First-principles data

Ru2B3 [#194] by r²SCAN => contribution of boron p states to the DOS at the Fermi energy 0.025 per eV per atom of any kind